- glassy Hf2Si2O5N2, reaction Si-N + HCl → Si-Cl + H-N of one molecule with one Si-N bond, FS, typical bond of 1.72 Å, Si bonded to 2 O and 2 N, leaving N to 3 Si at 109° and 128° to it: r2SCAN+rVV10 (remark: a learned potential made the glass; other bonds change too; the attacked bond doesn't fully break) distance from the attacked Si to the leaving N 1.87 Å, distance from the attacked Si to the molecule's Cl 2.33 Å, distance from the molecule's Cl to the transferred H 3.71 Å, distance from the leaving N to the transferred H 1.05 Å
- glassy Si2N2O, reaction Si-N + H2S → Si-SH + H-N of one molecule with one Si-N bond, at one 1.69 Å bond picked as typical, with the attacked Si bonded to 3 N and 1 O, and the leaving N to 3 Si at angles of 121° and 139° to the bond, in the product: r2SCAN+rVV10 (remark: a learned potential made the glass; other bonds change too; the attacked bond doesn't fully break) distance from the attacked Si to the leaving N 1.82 Å, distance from the attacked Si to the molecule's S 2.31 Å, distance from the molecule's S to the transferred H 2.51 Å, distance from the leaving N to the transferred H 1.06 Å